DFT results

## Mg-Ag-Bi compound MgAgBi (P63mc, #186)
DFT (PBEsol) results
mass density: 7.837 g/cm3
mean NN distance: 2.855 angstrom
a-axis lattice constant: 4.621 angstrom
unit-cell edge length c: 7.818 angstrom
mean bond length between the Mg site and its 14 nearest neighbours: 3.431 angstrom

## 1T-niobium(IV) selenide (P-3m1, #164), +0.75% uniaxial strain parallel to [1-100]
rVV10 results
mean lateral strain ε_lat: -0.185 %

## GeCl3 (R-3)
HSE06+BSE results
lowest direct exciton binding energy: 1.733 eV
lowest dipole-allowed exciton energy: 3.199 eV
real part of the complex refractive index at 589 nm with excitonic effects: 1.819

## lead telluride (PbTe2) (I4/mcm, #140)
GFN1-xTB (tight binding) results
remark: without LO-TO splitting
highest Γ-point phonon frequency: 224 cm^-1

## Zr-Ta-Al compound ZrTa2Al4 (I4/mmm, #139)
rev-vdW-DF2 results
ΔHf: -0.36 eV per atom

## tin lead gold chloride (SnPbAuCl7) (P1, #1)
HSE06 hybrid DFT results
calculated lowest direct band-gap energy E_dir: 2.155 eV

## Ba2GaVO6 (Fm-3m)
PET-MAD-S 1.6 (machine-learned potential) results
remark: without LO-TO splitting
highest Γ-point phonon frequency: 716 cm^-1

## BaPt3P (P4mm)
OFR2 results
ΔHf: -0.79 eV per atom

## calcium hafnium phosphide (CaHfP) (P4/nmm, #129)
r²SCAN+rVV10 results
electronic DOS in a window of about ±0.2 eV centered on the Fermi energy: 0.289 states/eV per atom

## CaAsO2Cl (P21/m, #11)
SevenNet-0 (machine-learned potential) results
lowest optical phonon frequency at Γ (imaginary shown as negative): -208.8 cm^-1

## MgCN2 (R-3m), +0.5% biaxial strain in the (11-20) plane
r2SCAN meta-GGA results
calculated lowest direct band-gap energy E_dir: 5.218 eV

## Ti-Ag-In compound Ti6AgIn (Pm-3, #200)
SevenNet-l3i5 (machine-learned potential) results
Poisson's ratio νH in the Hill approximation: 0.417
longitudinal wave velocity of the polycrystalline aggregate: 4.701 km s⁻¹
transverse acoustic velocity vT in polycrystalline form: 1.769 km s⁻¹
Debye temperature (elastic): 230.1 K

## potassium scandium ruthenium oxide (K2ScRuO6) (Amm2, #38), in the unit cell of K2TiRuO6
revTPSS results
electronic DOS in a window of about ±0.2 eV centered on the Fermi energy: 0.424 states/eV per atom
spin polarisation near the Fermi level: -41.03 %
max. atomic spin moment ms: 0.434 μB

## Sb2AlP2As (P-3m1, #164)
optB86b-vdW results
ΔHf: -0.03 eV per atom

## HfCo2Al (I4/mmm)
mBEEF results
electronic DOS in a window of about ±0.4 eV centered on the Fermi energy: 0.364 states/eV per atom
spin polarisation near the Fermi level: 70.36 %
max. atomic spin moment ms: 0.787 μB

## Cu2SiS2Te (Imm2, #44), at a pressure of 4 GPa
DFT (PBEsol) results
remark: without LO-TO splitting
highest Γ-point phonon frequency: 536 cm^-1